## the reaction Ru(PF3)5* → Ru(PF3)4* + PF3* on Ru(0001)
rev-vdW-DF2 results
remark: this method missed its lab check; the saddle is mainly another motion than the bond's breaking
barrier height from the adsorbed reactant to the transition state: 0.44 eV
E_a,app (from the gas-phase reactant): -0.07 eV

## surface reaction CCOH_ads → CCO_ads + H_ads on single-crystal Cu(111)
RPBE//rev-vdW-DF2 results
barrier height from the adsorbed reactant to the transition state: 0.67 eV

## decomposition of Co(CO)3* to Co(CO)2* + CO* on Si-terminated CoSi2(111) with an overlayer of 16.1 Si atoms nm⁻², slab cell with a surface area of 1.12 nm²
rev-vdW-DF2 results
remark: this method missed its lab check on clean surfaces' barriers
barrier height from the adsorbed reactant to the transition state: 0.28 eV
reverse activation barrier from the separately adsorbed products: 0.31 eV

## the reaction SiH2F* → SiHF* + H* on Si-terminated MnP-type RhSi(011) (axes b < a < c)
RPBE//rev-vdW-DF2 results
remark: the saddle is mainly another motion than the bond's breaking
barrier height from the adsorbed reactant to the transition state: 0.17 eV

## reaction Al(CH3CH(CH2)CH3)2(Me-amd)* → Al(CH3CH(CH2)CH3)(Me-amd)* + CH3CH(CH2)CH3* on Al-terminated θ-CuAl2(001), Me-amd: N,N'-dimethylacetamidinate
RPBE//rev-vdW-DF2 results
remark: the reactant is unbound in this method, so this means little
barrier height from the adsorbed reactant to the transition state: 0.87 eV

## the reaction RhCl(PF3)2* → RhCl(PF3)* + PF3* on Rh(111) precovered with 5.7 NH per nm², 1.57 nm² cell
RPBE//rev-vdW-DF2 results
remark: the barrier may be too high, as the path starts above the reactants' lowest state; an earlier saddle may be higher
barrier height from the adsorbed reactant to the transition state: 0.92 eV
E_a,app (from the gas-phase reactant): -0.29 eV
transition-state energy relative to that on the clean surface, both referenced to the gas phase: 1.11 eV

## dissociation of adsorbed Mo((CH3)3CN) into Mo* and (CH3)3CN* on Mo(321)
RPBE//rev-vdW-DF2 results
barrier height from the adsorbed reactant to the transition state: 0.63 eV

## decomposition of surface-bound C2H5 to surface-bound CH3 and CH2 on aluminum-terminated Al3Ti(110)
RPBE//rev-vdW-DF2 results
barrier height from the adsorbed reactant to the transition state: 1.90 eV

## the reaction Ni(Cp)* → Ni* + (Cp)* on Ni/Si-terminated NiSi(111)
RPBE//rev-vdW-DF2 results
barrier height from the adsorbed reactant to the transition state: 1.24 eV

## elementary step CH3N* + * → CH3* + N* on Mo5Si3(110) with Si termination
RPBE//rev-vdW-DF2 results
barrier height from the adsorbed reactant to the transition state: 2.29 eV

## reaction Co(tmeda)Cl2* → Co(tmeda)Cl* + Cl* on Co/Si-terminated CoSi(100), tmeda: tetramethylethylenediamine
r2SCAN+rVV10//rev-vdW-DF2 results
remark: the same calculation in rev-vdW-DF2 missed its lab check; the energy of spin polarization is rev-vdW-DF2's; the slab's lower magnetic state isn't used; the top lies below the separated reactants or products
barrier height from the adsorbed reactant to the transition state: 0.18 eV

## surface reaction SiH2Cl_ads → SiHCl_ads + H_ads on single-crystal Ir(111)
optB88-vdW//rev-vdW-DF2 results
remark: the same calculation in rev-vdW-DF2 missed its lab check; the saddle is mainly another motion than the bond's breaking
barrier height from the adsorbed reactant to the transition state: 0.10 eV

## reaction Sc(Cp)* → Sc* + (Cp)* on Sc/Si-terminated ScSi(010) (axes c < a < b)
RPBE//rev-vdW-DF2 results
remark: the program warned about an electronic state; DFT didn't follow the whole path
barrier height from the adsorbed reactant to the transition state: 1.36 eV

## Si3H8(ads) → SiH3SiH2SiH2(ads) + H(ads) on tetragonal MoSi2(110) (Mo/Si termination)
rev-vdW-DF2 results
remark: this method missed its lab check; an adsorbate has partly split; it probably has a faster way to split
barrier height from the adsorbed reactant to the transition state: 0.91 eV

## bond scission of adsorbed SiH3SiHSiH3 that gives SiH3SiH* and SiH3* on Si-terminated C54-type TiSi2(111)
r2SCAN+rVV10//rev-vdW-DF2 results
remark: the same calculation in rev-vdW-DF2 missed its lab check; the saddle has no imaginary mode on a rigid slab
barrier height from the adsorbed reactant to the transition state: 0.20 eV

## reaction AlCl3* → AlCl2* + Cl* on Al/Ni-terminated NiAl(110) precovered with 7.5 Cl per nm², slab cell with a surface area of 0.94 nm²
RPBE//rev-vdW-DF2 results
remark: the layer rearranges into a higher form than its reference, and a lower one may exist; an adsorbed state may be short-lived; the barrier may be too high, as the path starts above the reactants' lowest state; the saddle has no imaginary mode on a rigid slab; the reactant is unbound in this method, so this means little
barrier height from the adsorbed reactant to the transition state: 1.08 eV